Computed values

Within r2SCAN ΔSCF on r2SCAN+rVV10 geometries, a surface Co atom (bonded to 9 Co, and to 2 C of the adsorbate; 0.1 Å above the adsorbate-free surface's top heavy atom) beside intact adsorbed C2H4 on clean Co(0001) (coverage 1.19 per nm²) (remark: its calibration, in a metal, may not carry over; about the mean of a spin-split line) is found to have an EB(Co 2p3/2) (EF = 0, calibrated to one experimental line) of 778.48 eV.